First-principles data

* Ga4SeS3 in P-6m2, Ge substituting for Ga (site 4 of 4), 1 in 24: rVV10 calculated gap between filled and empty levels 0.000 eV
* Pd3Ag4 in Immm: WC formation energy 0.0 eV per atom
* La4Ni3Pt3Mn2Si8 in C2: r²SCAN volume 17 Å³ per atom
* LaZr8 in I4/mmm, No. 139, He_i[0] defect, 27-atom simulation cell: r²SCAN largest shift of a host atom 0.256 Å
* SrCaAuAg, (110)-oriented film, ≈8 Å thick, Ag → Zn substitution at the outermost Ag sites: GGA-PBEsol calculated band gap 0.0 eV
* (010) Y2CuGe6 surface in Amm2, No. 38, 4.0-Å-thick slab: GGA-PBEsol surface energy 1.0 J/m²
* Sc3GaO in P63/mmc, No. 194, V_O[0] defect, supercell size: 30 atoms, reference: pure elements: GGA-PBEsol formation energy 6.3 eV
* ScInAl in P-6m2, (11-20) surface, 13.9 Å film: DFT-LDA density of states within about 0.2 eV of the Fermi level 0.550 states/eV per atom